| Compound | System | Functional | Remark | Result |
|---|---|---|---|---|
| missing oxygen atom in amorphous In-Ga oxide with an In-to-Ga atomic ratio of 1:2 | structure 8, 180 atoms per cell | HSE06 | a learned potential made the glass; not checked against measurements; corrected for the glass's own relaxation; a lower path may be missing | long-range migration barrier from the lowest-energy site, charge state +2 2.05 eV |
| interstitial H in amorphous InGaZnO4 of low density (5.53 g/cm³) | 168-atom sample no. 6 | HISS | a learned potential made the glass; the activation energy is too high, to judge by measurements | long-range migration barrier from the lowest-energy site, charge state +1 1.49 eV |
| an O vacancy in amorphous In-Ga-Zn oxide (In:Ga:Zn = 1:4:1) | 174-atom sample no. 4 | HISS | a learned potential made the glass; not checked against measurements | long-range migration barrier from the lowest-energy site, charge state +2 1.49 eV |
| H at an interstitial site in amorphous Ga-Zn oxide (Ga:Zn = 5:1 at. ratio) | structure 4, 174 atoms per cell | HSE06 (relaxed in HSE06) | a learned potential made the glass; the activation energy is too high, to judge by measurements | long-range migration barrier from the lowest-energy site, charge state +1 1.66 eV |
| interstitial H in amorphous In-Ga-Zn oxide (In:Ga:Zn = 3:1:1) | mean over samples | HSE06 (relaxed in HSE06) | a learned potential made the glass; the activation energy is too high, to judge by measurements | long-range migration barrier from the lowest-energy site, charge state +1 1.37 eV |
| amorphous indium gallium zinc oxide (In:Ga:Zn = 4:2:3 in atomic ratio) with interstitial hydrogen | averaged across samples | HISS | a learned potential made the glass; the activation energy is too high, to judge by measurements | long-range migration barrier from the lowest-energy site, charge state +1 1.57 eV |
| an O vacancy in amorphous In-Ga-Zn oxide (In:Ga:Zn = 2:3:1) | 174-atom sample no. 8 | DD-PBE0 | a learned potential made the glass; not checked against measurements; corrected for the glass's own relaxation | long-range migration barrier from the lowest-energy site, charge state +2 1.20 eV |
| missing oxygen atom in amorphous Ga-Zn oxide with an Ga-to-Zn atomic ratio of 1:2 | averaged across samples | HISS | a learned potential made the glass; not checked against measurements | long-range migration barrier from the lowest-energy site, charge state +2 1.65 eV |
| H at an interstitial site in amorphous In-Ga oxide (In:Ga = 1:1 at. ratio) | averaged across samples | HSE06 (relaxed in HSE06) | a learned potential made the glass; the activation energy is too high, to judge by measurements | long-range migration barrier from the lowest-energy site, charge state +1 1.51 eV |
| an O vacancy in amorphous In-Ga-Zn oxide (In:Ga:Zn = 3:1:2) | 168-atom sample no. 7 | DD-PBE0 | a learned potential made the glass; not checked against measurements | long-range migration barrier from the lowest-energy site, charge state +2 1.71 eV |
| H at an interstitial site in amorphous Ga-Zn oxide (Ga:Zn = 2:1 at. ratio) | structure 1, 168 atoms per cell | r2SCAN | a learned potential made the glass; the activation energy is too high, to judge by measurements | long-range migration barrier from the lowest-energy site, charge state +1 1.27 eV |
| amorphous indium gallium zinc oxide (In:Ga:Zn = 1:1:4 in atomic ratio) with interstitial hydrogen | averaged across samples | r2SCAN | a learned potential made the glass; the activation energy is too high, to judge by measurements | long-range migration barrier from the lowest-energy site, charge state +1 1.21 eV |
| an O vacancy in amorphous In-Zn oxide (In:Zn = 1:3) | 153-atom sample no. 5 | HSE06 | a learned potential made the glass; not checked against measurements | long-range migration barrier from the lowest-energy site, charge state +2 1.31 eV |
| H_i in amorphous In2O3 | structure 7, 180 atoms per cell | HSE06 (relaxed in HSE06) | a learned potential made the glass; the activation energy is too high, to judge by measurements | long-range migration barrier from the lowest-energy site, charge state +1 1.28 eV |
| H at an interstitial site in amorphous Ga-Zn oxide (Ga:Zn = 1:1 at. ratio) | averaged across samples | r2SCAN | a learned potential made the glass; the activation energy is too high, to judge by measurements | long-range migration barrier from the lowest-energy site, charge state +1 1.24 eV |
| interstitial H in amorphous In-Ga-Zn oxide (In:Ga:Zn = 2:1:1) | 171-atom sample no. 6 | HISS | a learned potential made the glass; the activation energy is too high, to judge by measurements | long-range migration barrier from the lowest-energy site, charge state +1 1.38 eV |
| interstitial H in amorphous In-Ga oxide (In:Ga = 1:5) | 180-atom sample no. 2 | HSE06 (relaxed in HSE06) | a learned potential made the glass; the activation energy is too high, to judge by measurements | long-range migration barrier from the lowest-energy site, charge state +1 1.36 eV |
| missing oxygen atom in amorphous In-Ga oxide with an In-to-Ga atomic ratio of 3:1 | structure 2, 180 atoms per cell | r2SCAN | a learned potential made the glass; not checked against measurements | long-range migration barrier from the lowest-energy site, charge state +2 1.55 eV |
| interstitial H in amorphous In-Ga-Zn oxide (In:Ga:Zn = 1:2:1) | 171-atom sample no. 8 | HSE06 (relaxed in HSE06) | a learned potential made the glass; the activation energy is too high, to judge by measurements | long-range migration barrier from the lowest-energy site, charge state +1 1.69 eV |
| missing oxygen atom in amorphous In-Zn oxide with an In-to-Zn atomic ratio of 1:5 | structure 6, 150 atoms per cell | HSE06 | a learned potential made the glass; not checked against measurements | long-range migration barrier from the lowest-energy site, charge state +2 1.15 eV |